Calculated properties

- gas-phase dissociation CuCl(PMe3) → Cu(PMe3) + Cl: PBE0-D3(BJ)//ωB97X-D3(BJ) (remark: not checked against measurements) BDE at 0 K 5.09 eV
- hexagonal AlN in P63mc, #186, cleavage along a (10-10) plane doped with P at N sites, B4 structure, planar density of phosphorus atoms 1.62/nm², equivalent to 1 in 4 primitive cells of the plane, zero net cell charge, atomic layers 1.79 Å apart at the cleavage plane, each half ending in Al and N: r²SCAN (remark: on a k-mesh that may miss the band edges) computed Eg in the large-separation limit of rigid cleavage 1.10 eV
- BBr3 adsorbed on α-cristobalite SiO2(101) with 4.9 × 10¹⁴ single silanols per cm², coverage 0.61 × 10¹⁴ cm⁻², molecular state: r²SCAN+rVV10 q_ads (Bader, net) 0.04 e, adsorbate-induced shift of the vacuum level 0.56 eV
- tetragonal HfO2 (P42/nmc) whose cation sites are 12.5% Y and 6.25% Ti and whose O sites are 3.12% vacant for charge compensation, relaxed lattice parameters and positions (zero stress), one Hf26Y4Ti2O62 SQS, no configurational averaging: LDA (remark: not checked against measurements; the tetragonal cell is distorted, and is tetragonal only on average) shortest axis of the pseudocubic unit cell 5.027 Å, intermediate edge length of the pseudocubic cell 5.058 Å, longest pseudocubic lattice parameter 5.064 Å
- amorphous In-Ga-Zn oxide (In:Ga:Zn = 1:2:1), O atom (bonded to 1 In and 2 Ga; 3.85 Å from the defect) at interstitial H (charge +1; as a hydroxyl; nearest metals Ga at 2.3 Å, Zn at 2.4 Å, Ga at 2.5 Å, Zn at 2.7 Å and Ga at 2.9 Å): r²SCAN (remark: such values missed their lab check; a learned potential made the glass) ¹⁷O quadrupole coupling constant (C_Q) 4.80 MHz, EFG asymmetry parameter η 0.28
- free pair of neutral thallium atoms, head-on impact, CM-frame energies, lowest electronic state obtained: scalar-relativistic PBE0 (remark: not checked against measurements) r_min(E = 300 eV) 1.074 Å, r_min(E = 1000 eV) 0.814 Å, r_min(E = 3000 eV) 0.608 Å
- GaN(0001)-(2×2):H with N adatoms, reaction CH3(g) + H* → CH4(g) (abstraction by a radical) at a surface N adatom, 1.05 nm² surface cell: r²SCAN+rVV10 (remark: this method missed its lab check on barriers; a higher saddle may lie on the way; the barrier may be largely the molecule's release from another site) ETS − E(separated reactants) 0.36 eV, energy barrier of the reverse surface reaction, from adsorbed products 0.28 eV
- H-atom loss on electron ionization of gaseous GaHI2 (products: GaI2⁺ + H + 2 e⁻): CCSD(T)//ωB97X-D3(BJ) (remark: not checked against measurements) thermodynamic threshold energy at 0 K 10.42 eV